Simulation summary

With DD-PBE0 on HSE06 geometries, we obtain for a nitrogen substitutional on oxygen next to a nitrogen substitutional on oxygen in zinc monoxide (charge +1, spin 1/2, about C1 symmetry, nucleus: Zn with 3 O at 1.91 to 1.93 Å and 1 N at 2.10 Å, 2.1 Å from the atom with the most spin) (remark: this charge is never the stable one; the isotropic part lacks core polarization) an isotropic hyperfine coupling constant of ⁶⁷Zn of 19.0 MHz and a ⁶⁷Zn anisotropic hyperfine constant b (A∥ = a + 2b) of 3.07 MHz.

With DD-PBE0 on HSE06 geometries, we obtain for a zinc vacancy next to a tin substitutional on indium in monoclinic indium gallium zinc oxide (P2/m, #10) (Ga and Zn ordered in rows, charge 0, spin 1/2, on the In site with 6 O at a mean 2.19 Å, about C1 symmetry, nucleus: Zn with 4 O at 1.97 to 1.99 Å, 1.99 Å from the atom with the most spin) (remark: this charge is never the stable one; the isotropic part lacks core polarization) an isotropic hyperfine coupling constant of ⁶⁷Zn of -15.6 MHz and a ⁶⁷Zn anisotropic hyperfine constant b (A∥ = a + 2b) of -1.13 MHz.